First-principles data

crystal	space group	case	theory	lowest q = 0 optical phonon frequency ν_opt (minus sign if imaginary) [cm⁻¹]
CuAgZnGeS4	I-4, No. 82	+1.12% shear strain between [110] and [001]	PET-OMAD-S (machine-learned potential)	59.88